Simulation summary

Within PBE+D3(BJ), BiSbTe3 (R3m) (-0.75% uniaxial strain along [11-20]) (remark: doubtful: the gap is so narrow that the bands may be crossed or inverted) is found to have a calculated energy band gap of 0.08 eV.